formula; space group; system; method; remark; M_tot per cell [Bohr magnetons]; largest single-site spin moment (m_max) [Bohr magnetons]
trigonal Ga6AsSb5; P3m1, no. 156; neutral antisite arsenic on the gallium sublattice (AsGa) (site 1 of 6), 36-atom supercell; LDA; doubtful; 0.140; 0.014
Ba3ZrSn2O9; P-3m1; neutral Ba vacancy (site 2 of 2), 45-atom cell; LDA; doubtful: the moment doesn't fit the electron count, so bands are partly filled on this k-mesh; 0.585; 0.024
L21 FeCo2Si; -; ruthenium at the iron position (RuFe), substitution level 1/8; r²SCAN; -; 46.45; 3.101
orthorhombic Ti3ZrO8; C222, no. 21; tantalum at the titanium position (TaTi) (site 1 of 2), substitution level 1/9; mBJ; -; 0.991; 0.206
monoclinic NiPO3; C2/m, no. 12; neutral oxygen-site vacancy (VO) (site 2 of 2), 30-atom supercell; LDA; not the ground state; 10; 1.500
orthorhombic GaLiSSe; Pmn2_1, no. 31; arsenic at the selenium position (AsSe), with 25% arsenic; r²SCAN; doubtful: the moment doesn't fit the electron count, so bands are partly filled on this k-mesh; 0.500; 0.188
tetragonal SrLi4Se2I2; P4/mmm, no. 123; tellurium at the iodine position (TeI) (4-fold site), substitution level 1/8; PBEsol; -; 1; 0.254
Hf2TiS3Se3; P3m1; I substituting for Se (site 1 of 3), 1 in 12; PBE+D3(BJ); doubtful: the moment doesn't fit the electron count, so bands are partly filled on this k-mesh; 0.817; 0.214
rhombohedral AlFeBi2O6; R3, no. 146; cadmium at the bismuth position (CdBi) (site 1 of 2), substitution level 1/8; PBEsol; "not the ground state; doubtful: the moment doesn't fit the electron count, so bands are partly filled on this k-mesh"; 17.58; 3.889
half-Heusler SnPtTi; F-43m, no. 216; vanadium at the titanium position, substitution level 1/8; AM05; -; 1; 1.335
tetragonal lithium fluoride (LiF); I4/mmm, no. 139; neutral fluorine-site vacancy (VF), (001)-oriented, in-plane biaxial strain of +0.5%, supercell size 32 atoms; LDA; -; 1; 0.015
tetragonal Ti2CaSrO6; I-42m, no. 121; lanthanum at the calcium position (LaCa), substitution level 1/4; PBE; doubtful; 0.219; 0.020
monoclinic Na2HCl; C2/m, no. 12; selenium at the chlorine position (SeCl), +0.5% (10-10) biaxial strain ({211} of the parent cubic lattice), 1 out of 9 replaced; PBEsol; -; 1; 0.328
zinc-blende AlAs; F-43m; Te substituting for As, 1 in 16; r²SCAN; doubtful; 0.108; 0.001
trigonal Ge5Si7; P3m1, no. 156; phosphorus at the silicon position (PSi) (site 4 of 7), substitution level 1/21; HSE03; doubtful: the k-mesh, or the interpolation on it, may be too coarse; 1; 0.044
trigonal SnPb2I6; P3m1, no. 156; aluminum at the lead position (AlPb) (site 2 of 2), substitution level 1/8; vdW-DF-C09; doubtful; 0.999; 0.434